Calculated properties

optB86b-vdW run on TaCoCuAl (F-43m), (110) surface, 8.4 Å film finished: vacuum work function = 4.78 eV
HSE06 hybrid DFT run on IrTe5 (C2/m), (0 1 0) face, 8.1 Å thick film finished: N(E) within ~0.2 eV of EF = 0.430 states/eV per atom
SCAN run on SnCa2O4 (Imma), In-on-Sn substitution (In_Sn), sublattice concentration 1/4 (remark: doubtful: the moment doesn't fit the electron count, so bands are partly filled on this k-mesh) finished: net magnetic moment of the simulation cell (spin only) = 0.862 μB, highest spin magnetic moment among all atomic sites = 0.129 μB
r2SCAN meta-GGA run on Ni3PdGeSi (P3m1), Pt-on-Pd substitution (Pt_Pd), sublattice concentration 1/6 finished: N(E) within ~0.4 eV of EF = 0.483 states/eV per atom